First-principles data

| crystal | symmetry | case | theory | γ_surf [J m⁻²] |
|---|---|---|---|---|
| orthorhombic CoNi2Al3 | #65 | (010) facet, 6.1 Å thick film | PET-OMat-S (machine-learned potential) | 1.55 |
| AgAl3 | C2/m | (001) surface, 4.8 Å film | GGA-PBEsol | 0.91 |